DFT results

BaAs3 [C2/m] (r2SCAN structure, axes c < b < a) was studied in r²SCAN + Boltzmann transport with a constant mean free path (remark: not checked against measurements; without dispersion, so weakly bound layers or chains may lie too far apart; its Fermi surface is small, so slight doping could change this greatly; it has a gap, or nearly one, in some functional, so may be no metal), where its transverse orbital magnetoresistance Δρ/ρ (averaged over three axes, with field times mean free path at 100 T nm) equals 5.3 %, its transverse orbital magnetoresistance Δρ/ρ (averaged over three axes, with field times mean free path at 1000 T nm) equals 260 %, its longitudinal orbital magnetoresistance Δρ/ρ (averaged over three axes, with field times mean free path at 100 T nm) equals 0.83 % and its longitudinal orbital magnetoresistance Δρ/ρ (averaged over three axes, with field times mean free path at 1000 T nm) equals 7.0 %.
A C atom (bonded to 2 H, O and C) of intact adsorbed EtOH on uncovered (111) face of aluminum (coverage 0.91 per nm²) was studied in r²SCAN ΔSCF on r²SCAN+rVV10 geometries (remark: its lab check passed, but had no case like this; the hole is probably overscreened in this small cell), where its core-level C 1s binding energy (from the Fermi level, calibrated to one measured line) equals 287.41 eV.
the gas-phase dissociative electron attachment e⁻ + ZrCl2(OtBu) → ZrCl(OtBu) + Cl⁻ was studied in PBE0-D3(BJ)//ωB97X-D3(BJ) (remark: not checked against measurements; a ground state's spin is unsure), where its thermochemical threshold energy at 0 K equals 1.82 eV.
A Ru_i center in ferroelectric LiNbO3 was studied in r²SCAN with HSE06 band edges (remark: a lower state may be missing; a further charge may be stable), where its lowest stable charge equals 0.00 e.